Simulation summary

Compound, Symmetry, System, Functional, Result
LaGe₅, Immm, "neutral oxygen interstitial defect, 24-atom supercell", DFT-HSE06, electronic density of states near the Fermi level (within about 0.4 eV) 0.331 states/eV per atom
La₂CrAl₃, P6₃/mmc, "tungsten replacing chromium, 1-in-6 replacement", DFT-r2SCAN, electronic density of states near the Fermi level (within about 0.4 eV) 0.588 states/eV per atom; spin polarization near E_F -3.46 %; total spin magnetic moment of the cell 15.26 Bohr magnetons; maximum site-projected spin moment 3.705 Bohr magnetons